Gd₂Si₀.₂₅Ge₀.₇₅O₅ (#14), randomly mixed alloy | r²SCAN | formation enthalpy -3.21 eV per atom